Simulation summary

Formula; Symmetry; Theory; Result
GaPdPt₂; P4/mmm, no. 123; r²SCAN; electronic density of states N(E_F) with SO coupling 0.71 per eV per atom
Ir₃GeB; P2₁/m, no. 11; r²SCAN; electronic density of states N(E_F) with SO coupling 0.37 per eV per atom
HfYCa₂As₄; P2/m, no. 10; r²SCAN; electronic density of states N(E_F) with SO coupling 0.32 per eV per atom
Al₂AuZr₂; C2/m, no. 12; r²SCAN; electronic density of states N(E_F) with SO coupling 0.42 per eV per atom
Au₄Ag₄Sr₃; Immm, no. 71; r²SCAN; electronic density of states N(E_F) with SO coupling 0.32 per eV per atom
CrPt9Sb2; P4/mmm; r²SCAN; electronic density of states N(E_F) with SO coupling 0.55 per eV per atom
SnPd₆B₂; C2/m, no. 12; r²SCAN; electronic density of states N(E_F) with SO coupling 0.31 per eV per atom
Au₂AgMg₂; C2/m, no. 12; r²SCAN; electronic density of states N(E_F) with SO coupling 0.26 per eV per atom
InHgI; P3m1, no. 156; r2SCAN+rVV10; electronic density of states N(E_F) with SO coupling 0.03 per eV per atom
GdYPt4Sn2; P-6m2; r²SCAN; electronic density of states N(E_F) with SO coupling 0.44 per eV per atom
Zn₁₂Au₇Ca₂; P3̄, no. 147; r²SCAN; electronic density of states N(E_F) with SO coupling 0.32 per eV per atom
Fe₃CrHf₂; R3̄m, no. 166; r²SCAN; "electronic density of states N(E_F) with SO coupling 0.79 per eV per atom; cohesive energy including spin-orbit coupling 4.99 eV atom⁻¹"
In₄Au₂Sr₃; C2/m, no. 12; r²SCAN; electronic density of states N(E_F) with SO coupling 0.47 per eV per atom
CuTi₅Sb₃; P6₃/mcm, no. 193; r²SCAN; electronic density of states N(E_F) with SO coupling 0.53 per eV per atom
Ba2PdAu; P21/m; r²SCAN; electronic density of states N(E_F) with SO coupling 0.62 per eV per atom
CuThAsO; P4/nmm, no. 129; r²SCAN; electronic density of states N(E_F) with SO coupling 0.02 per eV per atom